Simulation summary

compound, space group, system, functional, remark, result
ScMgHfNb2Al5, R-3m, -, DFT (PBEsol), -, average volume per atom 17.4 A^3/atom
AlSF, "P4_2/mmc, No. 131", -, DFT (PBEsol), -, B_0 118 GPa
zirconium nitride Zr10N11, "P-3m1, No. 164", -, DFT (r2SCAN), -, volumetric mass density 6.89 g/cm³; cohesive energy 7.02 eV atom⁻¹; electronic DOS g(E_F) 0.237 per eV per atom
KB4CN3, "Cmcm, No. 63", neutral vacant N site, DFT (r2SCAN), -, M_tot(with vacancy) − M_tot(pristine) 1 Bohr magnetons
zinc beryllium sulfide ZnBe2S3, "P6_1, No. 169", -, DFT (r2SCAN), -, shear modulus 54 GPa; Young's modulus E 136 GPa
lithium thallium bromide LiTlBr4, "P2_1/c, No. 14", -, r2SCAN+rVV10, -, volumetric mass density 4.98 g/cm³; ΔE vs. competing phases 19 meV atom⁻¹; cohesive energy 2.59 eV atom⁻¹
NaBC, "P6_3/mmc, No. 194", -, DFT (r2SCAN), -, volumetric mass density 2.69 g/cm³; ΔE vs. competing phases 19 meV atom⁻¹; cohesive energy 5.08 eV atom⁻¹
RaPb2TeSe2, "Cmcm, No. 63", -, r2SCAN+rVV10, -, average volume per atom 33.6 A^3/atom
copper niobium oxide CuNbO3, "P-1, No. 2", "ion: O, by: vacancy, directions: 1", "r2SCAN+U (on a learned potential's structures, which DFT didn't relax again where its forces were small, with any size correction from that potential's own relaxations)", -, E_m(V_O) along the lowest-barrier path 0.64 eV
Ba2AgHfAsO3, "P4/nmm, No. 129", -, DFT (r2SCAN), -, average volume per atom 18.4 A^3/atom
Sc2IF5, "Cmmm, No. 65", -, DFT (r2SCAN), -, B_0 47 GPa
intermetallic MnPd5Cd2, "C2/m, No. 12", (001)-oriented surface, DFT (r2SCAN), "on (001), S next to Cd and Pd, H to Pd", r2SCAN dissociative adsorption energy of H2S (adjacent fragments) -0.84 eV